r2SCAN meta-GGA predicts that LiCeIrSi2 in No. 129 has a density of 7.38 g/cm^3, an energy relative to competing phases of -7 meV per atom, a cohesion energy of 5.25 eV per atom and a density of states at the Fermi level of 0.41 per eV per atom.
r2SCAN meta-GGA predicts that Ba2HfSnO6 in No. 123 has a density of 7.74 g/cm^3 and a cohesion energy of 6.15 eV per atom.
r2SCAN+U gives KFe2OF5 in No. 71 a density of 3.56 g/cm^3.
r2SCAN meta-GGA gives Ru4Si3Te in No. 146 (spin-paired calculation) a density of 8.90 g/cm^3, a cohesion energy of 5.44 eV per atom and a density of states at the Fermi level of 0.79 per eV per atom.
r2SCAN meta-GGA gives CsFe2O4 in No. 82 a density of 3.84 g/cm^3, an energy relative to competing phases of 70 meV per atom, a cohesion energy of 4.64 eV per atom and a density of states at the Fermi level of 0.05 per eV per atom.
Experiment gives CaB2O4 (calciborite, Pccn) a density of 2.88 g/cm³. r2SCAN+U gives CaB2O4 in No. 4 (spin-paired calculation) a density of 3.32 g/cm^3.
r2SCAN meta-GGA gives LaNiSn in No. 12 a density of 7.49 g/cm^3, an energy relative to competing phases of 12 meV per atom, a cohesion energy of 4.58 eV per atom and a density of states at the Fermi level of 0.71 per eV per atom.
DFT (PBE) predicts that MnFeCo2P2 in No. 11 has a density of 7.26 g/cm^3, an energy relative to competing phases of 3 meV per atom, a cohesion energy of 4.90 eV per atom and a density of states at the Fermi level of 0.32 per eV per atom.
r2SCAN+U gives CsVBr3 in P63/mmc a density of 4.33 g/cm^3 and an energy relative to competing phases of -70 meV per atom.
r2SCAN+rVV10 predicts that Ag3VS4 in Pmn21 has a density of 4.83 g/cm^3, an energy relative to competing phases of -7 meV per atom and a cohesion energy of 3.81 eV per atom.
Measurements on Fe2O3 (α, R-3c) find a density of 5.24 g/cm³ (mineral). r2SCAN+U gives Fe2O3 in No. 51 a density of 4.76 g/cm^3 and an energy relative to competing phases of 80 meV per atom.
r2SCAN meta-GGA gives Sr4CaPtPb2 in No. 69 a density of 5.96 g/cm^3, an energy relative to competing phases of 62 meV per atom, a cohesion energy of 3.29 eV per atom and a density of states at the Fermi level of 0.50 per eV per atom.
r2SCAN meta-GGA gives vacancy-ordered double perovskite K2PdCl6 in Fm-3m a density of 2.84 g/cm^3, an energy relative to competing phases of -108 meV per atom and a cohesion energy of 2.91 eV per atom.
r2SCAN+rVV10 gives K3Na3Tl2Br8 in No. 166 a density of 4.00 g/cm^3, an energy relative to competing phases of 33 meV per atom and a cohesion energy of 3.04 eV per atom.
r2SCAN meta-GGA gives LiPN2 in I-42d a density of 2.95 g/cm^3 and a cohesion energy of 4.60 eV per atom.
r2SCAN+rVV10 predicts that BaCa2As2 in No. 164 has a density of 3.75 g/cm^3, an energy relative to competing phases of -35 meV per atom and a cohesion energy of 3.97 eV per atom.
r2SCAN meta-GGA predicts that SrCaPb in No. 189 has a density of 5.17 g/cm^3 and a cohesion energy of 2.96 eV per atom.
In experiments on AgVO3 (orthorhombic), the density is 5200 kg/m³, or 5.2 g/cm³. r2SCAN meta-GGA gives β-AgVO3 in No. 8 a density of 5.51 g/cm^3, an energy relative to competing phases of -11 meV per atom and a cohesion energy of 5.07 eV per atom.
r2SCAN meta-GGA predicts that GdPd2Bi in No. 139 has a density of 11.58 g/cm^3, a cohesion energy of 4.36 eV per atom and a density of states at the Fermi level of 0.262 per eV per atom.
In experiments on Bi2CuO4 (kusachiite, P4/ncc), the density is 8.5 g/cm³. r2SCAN meta-GGA gives Bi2CuO4 in No. 108 a density of 8.35 g/cm^3, an energy relative to competing phases of 88 meV per atom and a cohesion energy of 3.91 eV per atom.
r2SCAN meta-GGA predicts that TlPb3 in No. 221 has a density of 11.15 g/cm^3, an energy relative to competing phases of -8 meV per atom and a density of states at the Fermi level of 0.44 per eV per atom.
r2SCAN meta-GGA predicts that Eu2YTaO6 in No. 148 has a density of 7.93 g/cm^3, an energy relative to competing phases of 16 meV per atom and a cohesion energy of 6.78 eV per atom.
r2SCAN+rVV10 predicts that CsRbAu2 in No. 225 has a density of 7.29 g/cm^3 and a cohesion energy of 2.58 eV per atom.
In experiments on TlBr (Pm-3m), the density is 7.5 g/cm³ (cubic) and the cohesive energy is 2.4 eV per atom. r2SCAN meta-GGA gives CsCl-type TlBr in Pm-3m a density of 7.39 g/cm^3, an energy relative to competing phases of -179 meV per atom and a cohesion energy of 2.68 eV per atom.
DFT (PBE) gives LaAu2Al3 in No. 191 a density of 8.50 g/cm^3, an energy relative to competing phases of 25 meV per atom, a cohesion energy of 4.10 eV per atom and a density of states at the Fermi level of 0.31 per eV per atom.
r2SCAN+U predicts that NbReO6 in No. 1 has a density of 5.58 g/cm^3 and an energy relative to competing phases of 7 meV per atom.
r2SCAN meta-GGA predicts that Ba2Ga2Rh2F3 in No. 129 has a density of 6.58 g/cm^3, an energy relative to competing phases of 39 meV per atom, a cohesion energy of 5.01 eV per atom and a density of states at the Fermi level of 0.13 per eV per atom.
Experimentally, CrSBr (Pmmn) has a density of 4.148 g/cm³ (single crystal, 100 K, single-crystal XRD). DFT (PBE) gives CrSBr in No. 109 a density of 4.12 g/cm^3, an energy relative to competing phases of 58 meV per atom and a cohesion energy of 3.57 eV per atom.
r2SCAN meta-GGA gives LiAg2VS4 in P-42m a density of 3.17 g/cm^3, an energy relative to competing phases of -7 meV per atom and a cohesion energy of 3.72 eV per atom.
When NbSbO4 (stibiocolumbite, Pna21) is measured, the density is 5.68 g/cm³ (calculated from unit cell, X-ray). r2SCAN+U predicts that NbSbO4 in No. 9 has a density of 5.62 g/cm^3 and an energy relative to competing phases of 5 meV per atom.
r2SCAN meta-GGA gives Ra3SiO5 in No. 140 a density of 8.01 g/cm^3, an energy relative to competing phases of -3 meV per atom and a cohesion energy of 5.61 eV per atom.
Experimentally, SrP2O6 (amorphous) has a density of 3.15 g/cm³ (melt-quenched glass). r2SCAN meta-GGA predicts that SrP2O6 in No. 43 has a density of 3.06 g/cm^3, an energy relative to competing phases of 28 meV per atom and a cohesion energy of 5.55 eV per atom.